Calculated properties

Ga2InCa2GeSi2O12F [No. 11], permittivity: HSE06 | an optimally tuned hybrid with spin-orbit coupling and HSE06's permittivity | calculated E_g: 6.7 eV